crystal, symmetry, system, theory, remark, result
MoRuN2, R-3m, at a pressure of 6 GPa, r2SCAN, -, density of states within about 0.2 eV of the Fermi energy 0.707 states/eV per atom; mean magnitude of the group velocity on the Fermi surface 4.529 10⁵ m/s
Mo2Nb, P-3m1, "under biaxial strain of +3.6% in the (0001) plane, other dimensions fixed", PBEsol, -, density of states within about 0.2 eV of the Fermi energy 0.574 states/eV per atom; mean magnitude of the group velocity on the Fermi surface 7.035 10⁵ m/s; E_strain 63.24 meV per atom; average of the two in-plane principal stresses (tension taken as positive) 16.50 GPa
ordered MnS0.5Te0.5, R-3m, -, PBE, doubtful, density of states within about 0.2 eV of the Fermi energy 0.225 states/eV per atom
HfTa2NbC4, Cmmm, +1.5% uniaxial strain along [100], LDA, -, density of states within about 0.2 eV of the Fermi energy 0.314 states/eV per atom